[rev-vdW-DF2 on r2SCAN+rVV10 geometries] a-Si₄O₅N₂, reaction Si-O + HF → Si-F + H-O of one molecule with one Si-O bond, at one 1.65 Å bond picked for a low product, with the attacked Si bonded to 2 O and 2 N, and the leaving O to 2 Si at an angle of 91° to the bond (remark: not checked against measurements; a learned potential made the glass): energy of the pre-reaction complex relative to the gas-phase molecule and the bare glass = -0.02 eV
[rev-vdW-DF2 on r2SCAN+rVV10 geometries] a-HfSiO₄, reaction Hf-O + H2O → Hf-OH + H-O of one molecule with one Hf-O bond, at one 1.98 Å bond picked as typical, with the attacked Hf bonded to 6 O, and the leaving O to 1 Si and 1 Hf at an angle of 134° to the bond (remark: not checked against measurements; a learned potential made the glass; other bonds change too; the search is unsure in glasses with a metal): energy of the pre-reaction complex relative to the gas-phase molecule and the bare glass = -1.07 eV